First-principles data

At the DFT (r2SCAN) level, Y3TaPd12 [P4/mmm] shows an Y 4d projected DOS at the Fermi level (states/eV per Y atom) of 0.22, a Ta 5d projected DOS at the Fermi level (states/eV per Ta atom) of 0.39 and a Pd 4d projected DOS at the Fermi level (states/eV per Pd atom) of 0.053.
At the DFT (r2SCAN) level, Zr3Nb3Ru10B4 [Amm2] shows a Zr 4d projected DOS at the Fermi level (states/eV per Zr atom) of 0.17, a Nb 4d projected DOS at the Fermi level (states/eV per Nb atom) of 0.33, a Ru 4d projected DOS at the Fermi level (states/eV per Ru atom) of 0.18 and a B 2p projected DOS at the Fermi level (states/eV per B atom) of 0.10.
According to DFT (r2SCAN), Ca2AuZn4Si3 [P-4m2] has a Ca 3d projected DOS at the Fermi level (states/eV per Ca atom) of 0.24, an Au 5d projected DOS at the Fermi level (states/eV per Au atom) of 0.070, a Zn 3d projected DOS at the Fermi level (states/eV per Zn atom) of 0.011 and a Si 3p projected DOS at the Fermi level (states/eV per Si atom) of 0.30.
According to r²SCAN+rVV10, CrVSe5 [P21/m] has a Cr 3d projected DOS at the Fermi level (states/eV per Cr atom) of 0.23, a V 3d projected DOS at the Fermi level (states/eV per V atom) of 0.70 and a Se 4p projected DOS at the Fermi level (states/eV per Se atom) of 0.20.
According to DFT (r2SCAN), Ca2Zn4InAl3 [P-4m2] has a Ca 3d projected DOS at the Fermi level (states/eV per Ca atom) of 0.37, a Zn 3d projected DOS at the Fermi level (states/eV per Zn atom) of 0.012, an In 5s projected DOS at the Fermi level (states/eV per In atom) of 0.037, an In 5p projected DOS at the Fermi level (states/eV per In atom) of 0.35 and an Al 3p projected DOS at the Fermi level (states/eV per Al atom) of 0.50.
According to DFT (r2SCAN), Sc2Rh3Sn [P-3m1] has a Sc 3d projected DOS at the Fermi level (states/eV per Sc atom) of 0.32, a Rh 4d projected DOS at the Fermi level (states/eV per Rh atom) of 0.66, a Sn 5s projected DOS at the Fermi level (states/eV per Sn atom) of 0.021 and a Sn 5p projected DOS at the Fermi level (states/eV per Sn atom) of 0.46.
At the DFT (r2SCAN) level, La2Rh3ZnGa4 [P-4m2] shows a La 5d projected DOS at the Fermi level (states/eV per La atom) of 0.87, a La 4f projected DOS at the Fermi level (states/eV per La atom) of 0.11, a Rh 4d projected DOS at the Fermi level (states/eV per Rh atom) of 0.67, a Zn 3d projected DOS at the Fermi level (states/eV per Zn atom) of 0.020, a Ga 4s projected DOS at the Fermi level (states/eV per Ga atom) of 0.070 and a Ga 4p projected DOS at the Fermi level (states/eV per Ga atom) of 0.57.
According to DFT (r2SCAN), Ti2Pt3Cu2 [C2/m] has a Ti 3d projected DOS at the Fermi level (states/eV per Ti atom) of 0.87, a Pt 5d projected DOS at the Fermi level (states/eV per Pt atom) of 0.27 and a Cu 3d projected DOS at the Fermi level (states/eV per Cu atom) of 0.089.